DFT results

[MACE-MPA-0 (machine-learned potential)] VIr5 (P4/mmm): bulk modulus K = 358 GPa
[PBEsol] BaSrB₂Se₅ (P1): bulk modulus K = 16 GPa
[PBEsol] InGa3Al2As6 (Pmm2): bulk modulus K = 68 GPa
[PET-OMat-S+D3(BJ) (machine-learned potential)] BeZn₇S₅Se₃ (P3m1): bulk modulus K = 72 GPa
[PBEsol] ZrWNb₂ (Fm-3m): bulk modulus K = 183 GPa
[HSE06] Ag3GeS4 (I-42m): bulk modulus K = 58 GPa
[B3LYP] CaY₂F₈ (C2/m): bulk modulus K = 59 GPa
[PET-OMAD-S (machine-learned potential)] Zn2AsBr (P-4m2): bulk modulus K = 43 GPa
[SevenNet-0 (machine-learned potential)] WNi₂ (Cmcm): bulk modulus K = 257 GPa
[PBEsol] Ga3InAsSb2P (Pm): bulk modulus K = 58 GPa
[PET-OMat-S (machine-learned potential)] Zr₄SnGe (Imma): bulk modulus K = 105 GPa
[WC] Ti₂MoRu (Fm-3m): bulk modulus K = 209 GPa
[SevenNet-0 (machine-learned potential)] MgSnPAs (Cc): bulk modulus K = 49 GPa
[PBEsol] FeMnO₃ (R-3): bulk modulus K = 183 GPa
[rVV10] Zr₄Te₇Se (P3m1): bulk modulus K = 30 GPa
[SevenNet-l3i5 (machine-learned potential)] FeRu₃Pt₈ (C2/m) (remark: not the ground state): bulk modulus K = 253 GPa
[BEEF-vdW] Ba₂SrO₃ (Immm): bulk modulus K = 70 GPa
[MACE-MPA-0 (machine-learned potential)] AgCu₄Sn (F-43m): bulk modulus K = 90 GPa
[PBEsol] LiHgSBr (P3m1): bulk modulus K = 36 GPa
[MACE-MPA-0 (machine-learned potential)] La₂Ni₂GeP (P-6m2): bulk modulus K = 85 GPa
[SOGGA] Mo₃In (P4/mmm): bulk modulus K = 193 GPa
[PBEsol] Y₂ZrAl₆ (P6/mmm): bulk modulus K = 91 GPa
[SevenNet-l3i5+D3(BJ) (machine-learned potential)] RbK₂I₃ (P-3m1): bulk modulus K = 12 GPa
[PET-OMat-S (machine-learned potential)] MgCd₃Zn₃Se₇ (R3m): bulk modulus K = 48 GPa